Computed values

In (P63/m), (10-10) surface plane, 10.1 Å film by HSE06 -> work function Φ 3.95 eV; vs expt.: In (I4/mmm): work function = 4.2 eV (clean surface in vacuum)